Computed values

When cubic TaBe (#221) is calculated with PBE, the net spin moment is 0.0 μ_B/atom.
We ran PBE on orthorhombic YMgGa (#62) and found that its net spin moment is 0.0 μ_B/atom.
When orthorhombic AgMg2AlS4 (#62) is calculated with HSEsol, the net spin moment is 0.0 μ_B/atom.
We ran r2SCAN on Er2Au2In (P4/mbm) (remark: 4f moments left out) and found that its net spin moment is 0.0 μ_B/atom.
When orthorhombic LiBeN (#62) is calculated with HSE06, the net spin moment is 0.0 μ_B/atom.
We ran r2SCAN on tetragonal BaRuH8 (#119) and found that its net spin moment is 0.0 μ_B/atom.
When K2PdO2 (Immm) is calculated with HSE06, the net spin moment is 0.0 μ_B/atom.
When rhombohedral SmNi2Zn (#166) is calculated with PBE (remark: 4f moments left out), the net spin moment is 0.0 μ_B/atom.
When CoPtS2Br2 (R-3m) is calculated with r2SCAN+rVV10 (remark: the magnetic order is undecided), the net spin moment is 0.5 μ_B/atom.
When cubic FeTiTe (#216) is calculated with r2SCAN, the net spin moment is 0.0 μ_B/atom.
When trigonal HgPd2Te3 (#164) is calculated with r2SCAN+rVV10, the net spin moment is 0.0 μ_B/atom.
When hexagonal La2PI (#194) is calculated with r2SCAN+rVV10, the net spin moment is 0.0 μ_B/atom.
When monoclinic KCoSnO4 (#11) is calculated with r2SCAN+U, the net spin moment is 0.0 μ_B/atom.
When orthorhombic Ba3In2S5Cl2 (#38) is calculated with r2SCAN+rVV10, the net spin moment is 0.0 μ_B/atom.
When triclinic ordered PtI0.5Br3.5 (#1) is calculated with HSE06+D3, the net spin moment is 0.0 μ_B/atom.
We ran r2SCAN+rVV10 on MgO and found that its net spin moment is 0.0 μ_B/atom.
We ran r2SCAN on orthorhombic NaLaCo2O6 (#23) and found that its net spin moment is 0.5 μ_B/atom.
When hexagonal LaCuO(BO3) (#174) is calculated with r2SCAN, the net spin moment is 0.0 μ_B/atom.
We ran r2SCAN0 on rhombohedral SrSiF6 (#166) and found that its net spin moment is 0.0 μ_B/atom.
When LuCd2NbO6 (P21/c) is calculated with HSE06, the net spin moment is 0.0 μ_B/atom.
We ran r2SCAN+rVV10 on Cs4BiMgCl3 (P4/nmm) and found that its net spin moment is 0.0 μ_B/atom.
When triclinic NiMn5Ga2O12 (#2) is calculated with r2SCAN, the net spin moment is 0.3 μ_B/atom.
When rhombohedral TiMo2B6 (#166) is calculated with r2SCAN, the net spin moment is 0.0 μ_B/atom.
When Bi2O3 (P4/nmm) is calculated with HSE06+D3, the net spin moment is 0.0 μ_B/atom.